r2SCAN gives UNiGe (space group Pnma) (remark: metallic, and in good metals electrons carry most of the heat) a B/G ratio of 1.63, a longitudinal wave speed cL of 3.87 km/s, a transverse wave speed cT of 2.25 km/s, an average sound speed v_avg of 2.49 km/s, a Debye temperature (ΘD) of 284 K and an amorphous limit of the lattice thermal conductivity of 0.68 W/m-K. r2SCAN predicts that Zr2Pd2Ag (space group P4/mbm) (remark: metallic, and in good metals electrons carry most of the heat) has a B/G ratio of 3.08, a longitudinal wave speed cL of 4.72 km/s, a transverse wave speed cT of 2.24 km/s, an average sound speed v_avg of 2.52 km/s, a Debye temperature (ΘD) of 283 K and an amorphous limit of the lattice thermal conductivity of 0.72 W/m-K. r2SCAN predicts that ZnMoO4 (space group P21/c) has a B/G ratio of 2.28, a longitudinal wave speed cL of 4.37 km/s, a transverse wave speed cT of 2.30 km/s, an average sound speed v_avg of 2.57 km/s, a Debye temperature (ΘD) of 318 K and an amorphous limit of the lattice thermal conductivity of 0.86 W/m-K. r2SCAN gives V6AuGe (space group Pm-3) (remark: metallic, and in good metals electrons carry most of the heat) a B/G ratio of 1.74, a longitudinal wave speed cL of 5.55 km/s, a transverse wave speed cT of 3.17 km/s, an average sound speed v_avg of 3.52 km/s, a Debye temperature (ΘD) of 433 K and an amorphous limit of the lattice thermal conductivity of 1.1 W/m-K. r2SCAN gives LaY2Pd2AgIn3 (space group Amm2) (remark: metallic, and in good metals electrons carry most of the heat) a B/G ratio of 2.53, a longitudinal wave speed cL of 4.02 km/s, a transverse wave speed cT of 2.05 km/s, an average sound speed v_avg of 2.29 km/s, a Debye temperature (ΘD) of 240 K and an amorphous limit of the lattice thermal conductivity of 0.56 W/m-K. r2SCAN gives ScZrAsP (space group P4/mmm) (remark: metallic, and in good metals electrons carry most of the heat) a B/G ratio of 1.56, a longitudinal wave speed cL of 6.47 km/s, a transverse wave speed cT of 3.80 km/s, an average sound speed v_avg of 4.21 km/s, a Debye temperature (ΘD) of 466 K and an amorphous limit of the lattice thermal conductivity of 1.1 W/m-K. r2SCAN+rVV10 predicts that C8H26Br6O4S4Te (space group P-1) has a B/G ratio of 1.99, a longitudinal wave speed cL of 2.74 km/s, a transverse wave speed cT of 1.50 km/s, an average sound speed v_avg of 1.67 km/s, a Debye temperature (ΘD) of 213 K and an amorphous limit of the lattice thermal conductivity of 0.58 W/m-K. r2SCAN predicts that ε-VO(PO4) (space group Cc) has a B/G ratio of 1.36, a longitudinal wave speed cL of 5.89 km/s, a transverse wave speed cT of 3.59 km/s, an average sound speed v_avg of 3.97 km/s, a Debye temperature (ΘD) of 520 K and an amorphous limit of the lattice thermal conductivity of 1.4 W/m-K. r2SCAN gives YMgCu2Ge2 (space group P-3m1) (remark: metallic, and in good metals electrons carry most of the heat) a B/G ratio of 1.61, a longitudinal wave speed cL of 5.23 km/s, a transverse wave speed cT of 3.05 km/s, an average sound speed v_avg of 3.38 km/s, a Debye temperature (ΘD) of 391 K and an amorphous limit of the lattice thermal conductivity of 0.95 W/m-K. r2SCAN predicts that Mg6GeO8 (space group Fm-3m) has a B/G ratio of 1.34, a longitudinal wave speed cL of 8.80 km/s, a transverse wave speed cT of 5.38 km/s, an average sound speed v_avg of 5.94 km/s, a Debye temperature (ΘD) of 826 K and an amorphous limit of the lattice thermal conductivity of 2.4 W/m-K. r2SCAN gives HfTi2Ni3PdAs4 (space group Pm) (remark: metallic, and in good metals electrons carry most of the heat) a B/G ratio of 2.16, a longitudinal wave speed cL of 5.35 km/s, a transverse wave speed cT of 2.86 km/s, an average sound speed v_avg of 3.19 km/s, a Debye temperature (ΘD) of 382 K and an amorphous limit of the lattice thermal conductivity of 0.99 W/m-K. r2SCAN predicts that SrTiN2 (space group P4/nmm) has a B/G ratio of 2.33, a longitudinal wave speed cL of 6.63 km/s, a transverse wave speed cT of 3.47 km/s, an average sound speed v_avg of 3.88 km/s, a Debye temperature (ΘD) of 474 K and an amorphous limit of the lattice thermal conductivity of 1.3 W/m-K. r2SCAN gives Mg2RhAg (space group P4/mmm) (remark: metallic, and in good metals electrons carry most of the heat) a B/G ratio of 2.11, a longitudinal wave speed cL of 4.74 km/s, a transverse wave speed cT of 2.55 km/s, an average sound speed v_avg of 2.85 km/s, a Debye temperature (ΘD) of 335 K and an amorphous limit of the lattice thermal conductivity of 0.85 W/m-K. r2SCAN+U predicts that Cu2GaCrO4 (space group P-3m1) has a B/G ratio of 2.74, a longitudinal wave speed cL of 6.59 km/s, a transverse wave speed cT of 3.27 km/s, an average sound speed v_avg of 3.67 km/s, a Debye temperature (ΘD) of 492 K and an amorphous limit of the lattice thermal conductivity of 1.5 W/m-K. r2SCAN gives PtCu2Zn5 (space group I4/mmm) (remark: metallic, and in good metals electrons carry most of the heat) a B/G ratio of 3.99, a longitudinal wave speed cL of 4.30 km/s, a transverse wave speed cT of 1.86 km/s, an average sound speed v_avg of 2.11 km/s, a Debye temperature (ΘD) of 265 K and an amorphous limit of the lattice thermal conductivity of 0.80 W/m-K. r2SCAN gives BaSrCaSeO6 (space group F-43m) a B/G ratio of 1.80, a longitudinal wave speed cL of 6.35 km/s, a transverse wave speed cT of 3.59 km/s, an average sound speed v_avg of 3.99 km/s, a Debye temperature (ΘD) of 501 K and an amorphous limit of the lattice thermal conductivity of 1.3 W/m-K.